First-principles data

| Compound | Symmetry | System | Method | Remark | Result | lab value |
|---|---|---|---|---|---|---|
| zinc blende cadmium monosulfide | - | +2% axial strain along [111] at fixed cross-section | DFT-HSE06 | - | theoretical band gap 1.67 eV | unstrained CdS (cubic, F-43m): band gap 2.41 eV |
| Ge₂BiSb₃S₈ | R3m, No. 160 | - | rev-vdW-DF2 | - | E_f -0.35 eV per atom | - |
| Fe6Al2C | P4/mmm | - | DFT-PBE | - | density of states within about 0.2 eV of the Fermi energy 0.741 states/eV per atom; spin polarization P close to the Fermi level -64.96 %; maximum local spin moment 2.287 μ_B | - |
| AgSn | Pm3̄m, No. 221 | - | DFT (LDA) | - | cell volume per atom 20.8 Å^3/atom | - |
| CoNi₃GeSi₃ | Pm, No. 6 | +3% biaxial strain parallel to (010) | DFT-r2SCAN | - | a-axis length 5.313 Å; b 3.133 Å; cell length c 5.890 Å; crystal density 6.638 g cm⁻³; average distance from each atom to its closest neighbor 2.285 Å; minimum distance from Ge to its nearest neighbors 2.344 Å | - |
| HgZnS₂ | P3m1, No. 156 | uniaxial strain ∥ [112̄0]: -1.5% | SevenNet-l3i5 (machine-learned potential) | - | min. optical phonon freq. at Γ (imag. as negative) 43.10 cm^-1 | - |
| SnSi₃C₄ | Pm, No. 6 | - | DFT-PBEsol | - | E_f 0.70 eV per atom | - |
| W2TiReS8 | P3m1 | +1% uniaxial strain along [11-20] | PBE+D3(BJ) | - | cell volume per atom 17.6 Å^3/atom | - |
| NiCu | P6̄m2, No. 187 | - | DFT-PBEsol | - | Fermi-surface average of v_F 3.566 10⁵ m/s; energy difference ΔE with respect to the P4/nmm phase 11.08 meV/atom | - |
| Nb₃Mo₃C₄ | P4mm, No. 99 | -0.8% biaxial strain parallel to (001) | MACE-MPA-0 (machine-learned potential) | - | E(ε) − E(0) 2.875 meV/atom; mean in-plane stress σ_∥ (positive = tensile) -4.712 GPa | - |
| AgCuAl₄ | Cmmm, No. 65 | - | PET-OMat-S (machine-learned potential) | - | isotropic shear modulus μ (Hill approximation) 36.30 GPa; Young's modulus E in the Hill approximation 94.28 GPa; ν_H 0.298; longitudinal sound speed in the polycrystalline material 5.416 km s⁻¹; polycrystalline transverse sound velocity 2.903 km s⁻¹; Debye temperature from elastic wave velocities 368.6 K | - |
| Nb₂ReS₆ | - | 2D form | AM05 | - | work function φ 5.67 eV | - |
| Lu₂AsBi | R3̄m, No. 166 | - | MACE-MPA-0 (machine-learned potential) | - | E_f -1.09 eV per atom | - |
| ScInAlGaN₄ | Imma, No. 74 | +1.6% biaxial strain parallel to (010) | DFT-PBEsol | - | electron effective mass 0.26 m0 | - |
| W₂SSe₂Te | Cm, No. 8 | - | rev-vdW-DF2 | - | E_f -0.50 eV per atom | - |
| Sc6TiTe2 | P-62m | - | MACE-MPA-0 (machine-learned potential) | - | min. optical phonon freq. at Γ (imag. as negative) 72.22 cm^-1 | - |
| GaAlAsP | Pmm2 | at 4.5 GPa | B3LYP | - | theoretical minimum vertical band gap 2.735 eV | - |
| gallium(III) iodide (GaI₃) | - | 2D form, lattice fixed to that of InI₃ | HSE06+D3(BJ) | - | theoretical minimum vertical band gap 2.445 eV | - |
| GaAlP₂ | Pmc2₁, No. 26 | - | DFT-PBEsol | - | static relative permittivity 11.5 | - |
| Mg6LuSc | P-6m2 | +5.4% shear strain between [11-20] and [0001] | DFT-PBEsol | - | average distance from each atom to its closest neighbor 3.075 Å; minimum distance from Mg to its nearest neighbors 3.059 Å; longest Mg bond length in the first coordination shell 3.262 Å | - |
| Co₂Pt₅NiSi₈ | Cm, No. 8 | uniaxial strain ∥ [100]: -1% | DFT-PBEsol | - | a-axis length 11.62 Å; b 6.959 Å; cell length c 5.356 Å; crystal density 10.55 g cm⁻³; average distance from each atom to its closest neighbor 2.315 Å; minimum distance from Ni to its nearest neighbors 2.324 Å | - |
| O3-type sodium chromium oxide | - | uniaxial strain ∥ [11̄00]: -1% | DFT-PBEsol | not the ground state | magnetization M 0.75 μ_B/atom | - |
| InGa₂P₂As | Imm2, No. 44 | +2.4% axial strain along [100] at fixed cross-section | DFT-PBEsol | - | average distance from each atom to its closest neighbor 2.436 Å; minimum distance from Ga to its nearest neighbors 2.400 Å; longest Ga bond length in the first coordination shell 2.451 Å | - |
| Al₂PAs | R3m, No. 160 | - | DFT-PBEsol | - | a-axis length 3.941 Å; cell length c 19.32 Å; crystal density 3.064 g cm⁻³; average distance from each atom to its closest neighbor 2.393 Å | - |
| AlB₃N₂As₂ | P3m1, No. 156 | - | GFN1-xTB (tight binding) | without LO-TO splitting | highest phonon wavenumber at q = 0 (without LO–TO splitting) 856 cm^-1 | - |
| Pt₃GeSe₄ | - | 2D form | optB88-vdW | doubtful | E_vac − E_CBM 5.52 eV | - |
| AlYO₃ | P3m1, No. 156 | - | HSEsol | - | theoretical minimum vertical band gap 4.671 eV | - |
| Sn₃GeTe₃Se | R3m, No. 160 | (0001)-plane biaxial strain: -3%, cell clamped out of plane | DFT-PBEsol | - | E(ε) − E(0) 16.92 meV/atom; mean in-plane stress σ_∥ (positive = tensile) -3.182 GPa | - |
| In₃Au₅Se₄ | C2/m, No. 12 | - | DFT-PBE | - | cell volume per atom 27.2 Å^3/atom | - |
| CsBaI₃ | Pnma, No. 62 | -2.25% axial strain along [001] at fixed cross-section | HSE06@PBE | - | theoretical band gap 4.67 eV | - |
| palladium ditelluride (PdTe₂) | P3̄m1, No. 164 | lattice fixed to that of NiTe₂ | rev-vdW-DF2 | without LO-TO splitting | highest phonon wavenumber at q = 0 (without LO–TO splitting) 192 cm^-1 | - |
| LaZrNO₂ | Pmma, No. 51 | - | MS2 | doubtful | harmonic average of the effective mass of holes over crystal directions 0.642 m0 | - |